Computed values

PBE predicts that NbS (niobium monosulfide) in P6₃mc, No. 186 has a computed band gap of 0.00 eV.
r2SCAN predicts that Li₄CuTeO₆ in C2/m, No. 12 has a density of 4.72 g/cm³, an energy above competing phases of -5 meV/atom and a cohesive energy of 4.18 eV/atom.
r2SCAN gives CoPd₃Be₄ in P4/mmm, No. 123 a magnetic moment of 0.00 μB/atom.
r2SCAN predicts that YSbTe in P4/nmm, No. 129 has a magnetic moment of 0.00 μB/atom.
r2SCAN gives Zr2Pd3GaSb in R3m a magnetic moment of 0.00 μB/atom.
r²SCAN+rVV10 gives LaAuCdAs₂ in P3m1, No. 156 a density of 8.23 g/cm³, an energy above competing phases of 20 meV/atom and a cohesive energy of 3.92 eV/atom.
PBE predicts that CaGe₂F₆ in Fdd2, No. 43 has a magnetic moment of 0.00 μB/atom.
r2SCAN predicts that EuYBrF₄ in P4/nmm, No. 129 has a volume of 18.6 Å³/atom.
r2SCAN gives Ca₂PbO₄ (calcium orthoplumbate) in Pbam, No. 55 a bulk modulus of 118 GPa.
r²SCAN, harmonic gives SiN (silicon mononitride) in Cmc2₁, No. 36 a lowest optical phonon at Γ (negative if imaginary) by r2SCAN of 243 cm⁻¹, a highest phonon at Γ without the LO shift by r2SCAN of 967 cm⁻¹, a lowest phonon among the waves that double the cell (negative if imaginary) by r2SCAN of 92 cm⁻¹, a most imaginary phonon (negative, or 0 if there is none) by r2SCAN of 0 cm⁻¹, a top of the phonon spectrum by r2SCAN of 1092 cm⁻¹ and a mean phonon frequency by r2SCAN of 570 cm⁻¹.
r2SCAN gives BiCrTeO₆ in P312, No. 149 a largest atomic moment of 2.39 μB, a magnetisation of 0.00 T and a lead of parallel spins over the best other order of -8.7 meV per magnetic atom.
r2SCAN predicts that Ca₂Ni₃Zn₁₄ in R3̄m, No. 166 has a volume of 14.9 Å³/atom.
Measurements on NaHS (trigonal, R-3m) find a formation enthalpy of -236 kJ/mol, or -0.815 eV/atom (298 K). r2SCAN predicts that NaHS (sodium bisulfide) in Imm2, No. 44 has a formation energy of -0.79 eV/atom.
HSE06 gives CdZnTe2 in R3m a computed least direct gap of 1.61 eV.
r2SCAN gives ScCl (scandium monochloride) in R3̄m, No. 166 a largest atomic moment of 0.39 μB, a magnetisation of 0.21 T, a size of the spin polarisation at Fermi level of 75 % and a lead of parallel spins over the best other order of 0.0 meV per magnetic atom.
r2SCAN predicts that CaHfF₆ in Fm3̄m, No. 225 has a density of 3.59 g/cm³ and a cohesive energy of 5.85 eV/atom.